Calculated properties

When PbGe<sub>3</sub>STe<sub>2</sub>Se [Cm] is calculated with DFT-LDA (remark: doubtful: the cell and its end members may not have kept one structure), the ΔH<sub>mix</sub> relative to PbGe<sub>3</sub>SSe<sub>3</sub> (Cm) and PbGe<sub>3</sub>STe<sub>3</sub> (Cm) is 6.599 meV atom⁻¹.